Q: What does r²SCAN+rVV10 give for Os<sub>2</sub>WAl(331) surface [Fm-3m, No. 225]?
A: The work function is 5.02 eV.

Q: What does DFT (r2SCAN) give for the (221) surface of Fe2Pd5 [C2/c]?
A: The work function is 4.68 eV.

Q: What does DFT (r2SCAN) give for HfMo<sub>2</sub>O<sub>6</sub>(11-1) surface [P2<sub>1</sub>/c, No. 14]?
A: The work function is 5.28 eV.

Q: What does r²SCAN+rVV10 give for Rh<sub>5</sub>CuIn<sub>6</sub>(0001) surface [P-3m1, No. 164]?
A: The work function is 4.25 eV.

Task: estimate the r²SCAN+rVV10 result for CaSiTe<sub>3</sub>(0001) surface [R-3, No. 148].
Answer: work function 6.24 eV

Q: What does DFT (r2SCAN) give for the (112) surface of MgRhSn2 [Cmcm]?
A: The work function is 4.26 eV.

Task: estimate the DFT (r2SCAN) result for the (01-1) surface of Ag13Zn2 [P-1].
Answer: work function 4.14 eV

Q: What does DFT (r2SCAN) give for Zr<sub>2</sub>TaRe<sub>3</sub>(02-21) surface [R-3m, No. 166]?
A: The work function is 3.90 eV.